phonons alone in r2SCAN, at 300 K predicts that PdAs2 in No. 205 has an electron mean free path λ at 300 K (r2SCAN) of 36.9 nm.
phonons alone in r2SCAN, at 300 K gives Ti6CN5 in No. 12 an electron mean free path λ at 300 K (r2SCAN) of 5.3 nm.
phonons alone in r2SCAN, at 300 K gives Y2Cu9Zn8 in R-3m an electron mean free path λ at 300 K (r2SCAN) of 7.1 nm.
phonons alone in r2SCAN, at 300 K predicts that TiV2C3 in P-3m1 has an electron mean free path λ at 300 K (r2SCAN) of 2.9 nm.
phonons alone in r2SCAN, at 300 K gives Zr8Re in R-3 an electron mean free path λ at 300 K (r2SCAN) of 1.1 nm.
phonons alone in r2SCAN, at 300 K predicts that VHoB4 in No. 191 has an electron mean free path λ at 300 K (r2SCAN) of 17.4 nm.
phonons alone in r2SCAN, at 300 K predicts that TiTa3 in R3m has an electron mean free path λ at 300 K (r2SCAN) of 1.6 nm.
phonons alone in r2SCAN, at 300 K gives rock-salt ScBi in Fm-3m an electron mean free path λ at 300 K (r2SCAN) of 28.9 nm.
phonons alone in r2SCAN, at 300 K gives Na8CsBr in No. 160 an electron mean free path λ at 300 K (r2SCAN) of 16.9 nm.
phonons alone in r2SCAN, at 300 K predicts that GaZn3Pt4 in No. 47 has an electron mean free path λ at 300 K (r2SCAN) of 27.1 nm.
phonons alone in r2SCAN, at 300 K predicts that AuCu9Ca2 in No. 71 has an electron mean free path λ at 300 K (r2SCAN) of 16.9 nm.
phonons alone in r2SCAN, at 300 K predicts that Co3Cu3S8 in No. 166 has an electron mean free path λ at 300 K (r2SCAN) of 3.3 nm.
phonons alone in r2SCAN, at 300 K predicts that Mo7Si in No. 200 has an electron mean free path λ at 300 K (r2SCAN) of 2.8 nm.
phonons alone in r2SCAN, at 300 K predicts that kotulskite (PdTe) has an electron mean free path λ at 300 K (r2SCAN) of 4.4 nm.